Calculated properties

Compound & Space group & Case & Theory & Remark & Substitution energy [eV] \\
\hline
wurtzite beryllium oxide & - & Zn$_{\mathrm{Be}}$, 1 in 36 & hybrid DFT (HSE06) & - & 3.87 \\
HfZrCS & P-6m2 & N substituting for C, 1 in 8 & hybrid DFT (HSE06) & - & -0.85 \\
MgHg$_{2}$Zn$_{3}$Te$_{6}$ & P3m1 & Al$_{\mathrm{Hg}}$ (site 2 of 2), 1 in 8 & PBEsol+D3 & doubtful: it includes the strain energy of another functional's geometry & 0.13 \\
Mg$_{4}$STe$_{3}$ & Pmn2$_{1}$ & Cl$_{\mathrm{S}}$, 1 in 4 & SevenNet-l3i5 (machine-learned potential) & - & 0.17 \\
Ba2Sr3InGa5 & P-6m2 & Pb substituting for Ga (3-fold site), 1 in 20 & hybrid DFT (HSE06) & doubtful: it includes the strain energy of another functional's geometry & 0.01 \\
Y$_{2}$BiTe & R-3m & Se$_{\mathrm{Te}}$, 1 in 7 & DFT-PBEsol & - & -0.71 \\
ε-indium monoselenide & P-6m2 & Mn$_{\mathrm{In}}$ (site 1 of 2), 1 in 16 & DFT (LDA) & doubtful: it includes the strain energy of another functional's geometry & 1.34 \\
L12 TaCo3 & Pm-3m & Sn substituting for Ta, 1 in 8 & r2SCAN+rVV10 & - & 1.67 \\